We ran r2SCAN meta-GGA on cubic BaCrSe3 (Pm-3m, No. 221) (in the unit cell of BaMoSe3) and found that its bulk elastic modulus is 54 GPa. We ran rVV10 on trigonal NbPt3S3Se5 (P3m1, No. 156) and found that its bulk elastic modulus is 47 GPa. When rhombohedral Sc2TeS (R3m, No. 160) is calculated with PET-OMat-S (machine-learned potential), the bulk elastic modulus is 80 GPa. We ran DFT (PBEsol) on Pb2Sn3O8 (C2/m) (on the lattice of Ca2Sn3O8) and found that its bulk elastic modulus is 158 GPa. We ran PET-MAD-S 1.6 (machine-learned potential) on monoclinic Ca3Lu3As2PS3 (Cm, No. 8) and found that its bulk elastic modulus is 68 GPa. When rhombohedral LaYSbBi (R3m, No. 160) is calculated with DFT (PBEsol), the bulk elastic modulus is 59 GPa. We ran PET-MAD-S 1.6 (machine-learned potential) on orthorhombic NaKMg2BiSb (Aem2, No. 39) and found that its bulk elastic modulus is 23 GPa. When Ir7Pd2 (P-31m) is calculated with PET-OMat-S (machine-learned potential), the bulk elastic modulus is 286 GPa. We ran SevenNet-0 (machine-learned potential) on tetragonal CoPdSi (P4/nmm, No. 129) and found that its bulk elastic modulus is 183 GPa. When orthorhombic TaCo (Immm, No. 71) is calculated with HSE06 hybrid DFT, the bulk elastic modulus is 254 GPa. We ran SevenNet-0 (machine-learned potential) on rhombohedral LuNdO2 (R-3m, No. 166) and found that its bulk elastic modulus is 113 GPa. We ran r2SCAN meta-GGA on Mn2Ir3Ge (P-3m1) (at 6 GPa) and found that its bulk elastic modulus is 272 GPa. We ran vdW-DF2 on cubic BeHg3S4 (P-43m, No. 215) and found that its bulk elastic modulus is 49 GPa. When LaCo2Zn2 (I4/mmm) is calculated with r2SCAN meta-GGA, the bulk elastic modulus is 104 GPa. When monoclinic Ag7Cu3 (C2/m, No. 12) is calculated with MACE-MPA-0 (machine-learned potential), the bulk elastic modulus is 91 GPa. We ran DFT (PBEsol) on MnIr2Al4 (R-3m) and found that its bulk elastic modulus is 170 GPa.